Calculated properties

When FeGe$_{2}$LaMn in I-4m2 is calculated with r²SCAN + SOC, the anisotropy constant K is 0.30 MJ/m³ and the MAE is 0.087 meV per magnetic atom.
We ran r²SCAN on Al$_{6}$Au$_{3}$Sr$_{2}$ in P-62m and found that its electric field gradient V$_{zz}$ at Au is -13.5 ×10²¹ V/m² and its Au quadrupolar asymmetry parameter η$_{Q}$ is 0.38.
We ran r²SCAN on LaAuAl3 in I4mm and found that its electric field gradient V$_{zz}$ at Au is -1.18 ×10²¹ V/m² and its Au quadrupolar asymmetry parameter η$_{Q}$ is 0.00.
When FeLaMnP$_{2}$ in I-4m2 is calculated with r²SCAN + SOC, the anisotropy constant K is 0.071 MJ/m³ and the MAE is 0.019 meV per magnetic atom.
We ran r²SCAN on RhSnSr$_{4}$ in C2/c and found that its net magnetic moment μ is 0.00 μB per atom.
We ran r²SCAN on BaF in I-43m and found that its calculated VBM–CBM gap is 0.00 eV.
We ran r²SCAN+rVV10 and r²SCAN on AgScSe$_{4}$Zr in Imma and found that its hole polaron effective mass is 0.46 m_e.
When the 189Os Mössbauer spectrum of Ac5Os2O12 in C2/m is calculated with r²SCAN, the eQV_zz(Os) is -30.38 mm/s, the electric field gradient V$_{zz}$ at Os is -42.7 ×10²¹ V/m² and the Os quadrupolar asymmetry parameter η$_{Q}$ is 0.81.
We ran r²SCAN on AuNi$_{2}$Zr in I-4m2 and found that its electric field gradient V$_{zz}$ at Au is -0.46 ×10²¹ V/m² and its Au quadrupolar asymmetry parameter η$_{Q}$ is 0.00.
When the (H$_{i}$ + Al$_{Ge}$) complex in hexagonal germanium dioxide is calculated with HSE06 (remark: shallow levels aren't counted), the upper limit of the stable charge-state range is 1 e and the lower limit of the stable charge-state range is 0 e.
We ran r²SCAN+rVV10 with HSE06 band edges on the tetragonal Pb$_{2}$ZrTiO$_{6}$(110) [perovskite (100)]/cubic PtP$_{2}$(100) interface (remark: this method missed its lab check) and found that its conduction band offset ΔE$_{c}$ (positive if lower in PtP$_{2}$) is -0.56 eV.
When Hg$_{2}$I$_{8}$Tc in C2/m is calculated with r²SCAN+rVV10, the electric field gradient V$_{zz}$ at Hg is 19.4 ×10²¹ V/m², the Hg quadrupolar asymmetry parameter η$_{Q}$ is 0.85, the Hg NQCC (absolute value) is 182 MHz and the max. NQR freq. (Hg) is 101 MHz.
We ran r²SCAN on La2Pd4Sn3Si in P-4m2 and found that its modulus of elasticity in shear is 17.2 GPa, its tensile modulus is 48.9 GPa and its universal anisotropy is 2.2.
We ran r²SCAN+rVV10 with HSE06 band edges on the hexagonal WSe$_{2}$(0001)/rhombohedral Bi$_{2}$Te$_{3}$(0001) interface and found that its valence band offset ΔE$_{v}$ (positive if lower in Bi$_{2}$Te$_{3}$) is 0.15 eV and its conduction band offset ΔE$_{c}$ (positive if lower in Bi$_{2}$Te$_{3}$) is 1.46 eV.
When CrFeMn$_{2}$N in P4/mmm is calculated with r²SCAN, the elastic tensor component C$_{44}$ is 28.6 GPa.
We ran r²SCAN+rVV10 on orthorhombic Ni$_{2}$Si(101) on orthorhombic MgB$_{4}$(100) and found that its dipole-induced potential shift at the interface is 1.53 eV.
We ran r²SCAN+rVV10 on AgBaN in C2/m and found that its elastic tensor component C$_{11}$ is 85.6 GPa, its elastic tensor component C$_{12}$ is 46.0 GPa, its elastic tensor component C$_{13}$ is 30.9 GPa, its elastic tensor component C$_{22}$ is 72.9 GPa, its elastic tensor component C$_{23}$ is 32.1 GPa and its elastic tensor component C$_{33}$ is 50.2 GPa.
We ran r²SCAN on amorphous As17Se53Te30 and found that its zero-frequency dielectric constant is 15.372.
When Pb(111)/wurtzite-structured BeO(10−10) is calculated with r²SCAN+rVV10, the interface spacing is 3.11 Å.
Experiment gives Na (Im-3m) a longitudinal speed of sound of 3310 m/s, or 3.31 km/s (bcc) and a Debye temperature of 158 K (bcc). We ran MS2 on Na in Im-3m and found that its longitudinal velocity of sound is 3.36 km s⁻¹ and its Debye temperature (Θ$_{D}$) is 154 K.
We ran r²SCAN with HSE06 band edges on a Mg$_{Ga}$ center in AgGaO$_{4}$Zn$_{2}$ in I-42m (in equilibrium with the phases into which the crystal would decompose) (remark: further charges may be stable) and found that its formation energy ΔE$_{f}$ with the Fermi level at the center of the bandgap is 1.23 eV.
We ran r²SCAN on Y5AlGe2 in I4/mcm and found that its nearest-neighbour Y–Ge distance is 2.90 Å and its nearest-neighbour Y–Al distance is 3.28 Å.
We ran r²SCAN on IrLiO$_{8}$S$_{2}$ in C2/m and found that its Li quadrupolar asymmetry parameter η$_{Q}$ is 0.05, its electric field gradient V$_{zz}$ at Ir is 5.29 ×10²¹ V/m² and its Ir quadrupolar asymmetry parameter η$_{Q}$ is 0.82.
We ran r²SCAN + SOC on p-type transport in ZnS (zinc sulfide) in P3m1 and found that its absolute Seebeck coefficient S(T = 900 K) at doping level N = 1e+18 cm⁻³ is 732 uV/K, its absolute Seebeck coefficient S(T = 900 K) at doping level N = 1e+19 cm⁻³ is 534 uV/K, its absolute Seebeck coefficient S(T = 900 K) at doping level N = 1e+20 cm⁻³ is 337 uV/K and its absolute Seebeck coefficient S(T = 900 K) at doping level N = 1e+21 cm⁻³ is 156 uV/K.